amorphous In-Ga-Zn-O (In:Ga:Zn = 1:2:1), O atom (bonded to 1 In, 2 Ga and 1 Zn; 3.19 Å from the defect) at an O vacancy with one H 3.9 Å away (charge -1; as H on metal; the missing O was bonded to 1 In, 2 Ga and 1 Zn; the metals nearest to the vacant site are Ga at 1.8 Å, In at 2.0 Å, In at 2.2 Å, Zn at 2.5 Å and In at 3.2 Å) by r2SCAN (remark: such values missed their lab check; a learned potential made the glass; the structure isn't a minimum in HSE06; metals trap two of the electrons, and in HSE06 such forms are almost never as stable as charge +1) → quadrupole coupling C_Q of ¹⁷O 2.09 MHz, field-gradient asymmetry η 0.45